Computed values

[r2SCAN] GaBP2 (P3m1): a-axis lattice constant = 3.507 Å, c = 5.920 Å, crystal density = 3.753 g cm⁻³, avg. NN distance rNN = 2.082 Å, shortest B–neighbor distance in the first coordination shell = 1.980 Å, longest center-to-vertex distance in the B coordination polyhedron = 2.117 Å
[HSE06] tetragonal BaMgCu (P4/nmm) (remark: without LO-TO splitting): highest phonon wavenumber at q = 0 (without LO–TO splitting) = 231 cm-1
[WC] monoclinic Ca4Mg2Sb3As (Cm): hole effective mass mh* harmonically averaged over directions = 0.347 mₑ
[SevenNet-0 (machine-learned potential)] orthorhombic SnTi3C2Ge2 (Pmm2) (remark: doubtful: it relaxed to a cell whose proportions differ from the given one's by over 8%; without LO-TO splitting): highest phonon wavenumber at q = 0 (without LO–TO splitting) = 664 cm-1